Simulation summary

Q: What does r2SCAN+rVV10 give for Pd4Cu3H3 (space group R3)?
A: The density is 10.11 g/cm³, the energy above competing phases is 63 meV/atom, the cohesive energy is 3.77 eV/atom and the states at Fermi level is 0.27 per eV per atom.

Task: estimate the r2SCAN+rVV10 result for InAlO3 (space group P63/mmc).
Answer: density 5.84 g/cm³, energy above competing phases 31 meV/atom and cohesive energy 5.60 eV/atom

Q: What does r2SCAN+rVV10 give for AlIn7Li4Ge4Sb4 (space group R3m, no. 160)?
A: The density is 5.27 g/cm³ and the cohesive energy is 3.07 eV/atom.

Q: What does r²SCAN give for In4LaTlI4Br4 (space group I-4, no. 82)?
A: The density is 5.20 g/cm³, the energy above competing phases is 60 meV/atom and the cohesive energy is 2.91 eV/atom.

Task: estimate the r²SCAN result for GdNdO3 (space group Pna21, no. 33).
Answer: density 7.52 g/cm³ and energy above competing phases 50 meV/atom

Q: What does r²SCAN give for Sn3TiO8 (space group Immm, no. 71)?
A: The density is 6.30 g/cm³, the energy above competing phases is 28 meV/atom and the cohesive energy is 5.31 eV/atom.

Task: estimate the r²SCAN result for Ti8N7 (space group P4/mmm, no. 123).
Answer: density 5.30 g/cm³, energy above competing phases 27 meV/atom, cohesive energy 6.58 eV/atom and states at Fermi level 0.45 per eV per atom

Task: estimate the r²SCAN result for Ba2MgTe3 (space group Pnma).
Answer: density 4.97 g/cm³, energy above competing phases 6 meV/atom and cohesive energy 3.86 eV/atom

Task: estimate the r2SCAN+rVV10 result for ZnHgCuAgBr6 (space group C2, no. 5).
Answer: density 5.38 g/cm³, energy above competing phases 46 meV/atom and cohesive energy 2.44 eV/atom

In the lab, YSF (hexagonal β, P63/mmc) shows a density of 3.97 g/cm³ (X-ray density).
Q: What does r²SCAN give for YSF (space group P-6m2, no. 187)?
A: The density is 4.59 g/cm³, the energy above competing phases is 56 meV/atom and the cohesive energy is 5.94 eV/atom.

Task: estimate the r²SCAN result for W2TaHfC (space group P4/mmm, no. 123).
Answer: density 15.98 g/cm³, energy above competing phases 174 meV/atom, cohesive energy 7.91 eV/atom and states at Fermi level 0.32 per eV per atom

Q: What does r²SCAN give for Mo2NbY5O16 (space group P2/c, no. 13)?
A: The density is 5.41 g/cm³, the energy above competing phases is 30 meV/atom and the cohesive energy is 6.73 eV/atom.